formula	case	functional	remark	principal ¹¹⁹Sn hyperfine value (smallest in size) [MHz]	principal ¹¹⁹Sn hyperfine value (middle in size) [MHz]	principal ¹¹⁹Sn hyperfine value (largest in size) [MHz]
cassiterite (SnO2)	manganese on the tin site, charge +1, spin 2, about C2v symmetry, nucleus: Sn with 6 O at 2.05 to 2.11 Å, 3.59 Å from the atom with the most spin, mean of 2 alike	hybrid DFT (HSE06)	the isotropic part lacks core polarization	-14.8	-14.8	-17.7